| Crystal | Symmetry | System | experiment | Functional | Theoretical energy band gap [eV] |
|---|---|---|---|---|---|
| purple plague (AuAl2) | Fm-3m, cubic | +2% [110] uniaxial strain | unstrained AuAl2 (Fm-3m): band gap 0 eV (a metal, no gap) | LDA (VWN) | 0.0 |